Calculated properties

Calculations on monoclinic Ca2RhGa6 (#12) with r²SCAN yield a bulk modulus of 78 GPa.
Calculations on monoclinic Bi2CoPdO6 (#14) with r2SCAN+U yield a bulk modulus of 105 GPa.
Calculations on monoclinic ordered ScPtGa0.5Al1.5 (#8) with r²SCAN yield a bulk modulus of 125 GPa.
With r²SCAN, we obtain for orthorhombic SrPt5Si2 (#71) a bulk modulus of 162 GPa.
With r²SCAN, we obtain for hexagonal Mg2RuSi (#194) a bulk modulus of 98 GPa.
Calculations on La2Pd3PtGe4 (P-4m2) with r²SCAN yield a bulk modulus of 120 GPa.
Calculations on hexagonal zinc indium sulfide (#164) with r2SCAN+rVV10 yield a bulk modulus of 39 GPa.
With r²SCAN, we obtain for tetragonal Mg4ScS5 (#139) a bulk modulus of 84 GPa.
Calculations on BaLaMn2S5 (P4/mmm) with r²SCAN yield a bulk modulus of 62 GPa.
With r²SCAN, we obtain for orthorhombic NbMoB2 (#38) a bulk modulus of 297 GPa.
With r²SCAN, we obtain for monoclinic K4Mo2O6S2·3H2O (#15) a bulk modulus of 23 GPa.
With r²SCAN, we obtain for Y2Fe2B2C (C2/m) a bulk modulus of 133 GPa.